DFT results

F on the O site in FrCuO [Cmcm, no. 63] (12.5% F) was studied in r2SCAN0 (remark: doubtful), where its net magnetic moment of the simulation cell (spin only) equals 0.000 Bohr magnetons and its largest atomic spin magnetic moment equals 0.000 Bohr magnetons.

Ru on the W site in scheelite-type barium tungstate [I4_1/a, no. 88] (10% Ru) was studied in TASK, where its net magnetic moment of the simulation cell (spin only) equals 2 Bohr magnetons and its largest atomic spin magnetic moment equals 1.146 Bohr magnetons.

Within r2SCAN meta-GGA, Bi on the S site (next to 2 Cu) in RbGd2CuS4 [Cmcm, no. 63] (1 in 16) (remark: doubtful) is found to have a net magnetic moment of the simulation cell (spin only) of 56.33 Bohr magnetons and a largest atomic spin magnetic moment of 6.994 Bohr magnetons.

Within PBEsol+SOC, Co substituting for Al in AlN [F-43m] (3.7% Co) is found to have a net magnetic moment of the simulation cell (spin only) of 3.995 Bohr magnetons, a largest atomic spin magnetic moment of 2.618 Bohr magnetons and a maximum on-site orbital magnetic moment (absolute value) of 0.096 Bohr magnetons.

Neutral Li in an interstitial position in La2ScFeO6 [P-1, no. 2] (30-atom cell) was studied in PBEsol+U (remark: not the ground state), where its net magnetic moment of the simulation cell (spin only) equals 14 Bohr magnetons and its largest atomic spin magnetic moment equals 4.116 Bohr magnetons.

In on the Zr site in m-zirconia (1 in 16) was studied in DFT-LDA (remark: doubtful), where its net magnetic moment of the simulation cell (spin only) equals 0.002 Bohr magnetons and its largest atomic spin magnetic moment equals 0.000 Bohr magnetons.

Ir on the vanadium site in scheelite lutetium orthovanadate (1 in 4) was studied in r2SCAN meta-GGA, where its net magnetic moment of the simulation cell (spin only) equals 2 Bohr magnetons.

Within DFT (PBEsol), a neutral Hf vacancy in ordered Hf0.5Zr0.25Ti0.25O2 [C2/m, no. 12] (36-atom cell) (remark: doubtful) is found to have a net magnetic moment of the simulation cell (spin only) of 3.942 Bohr magnetons.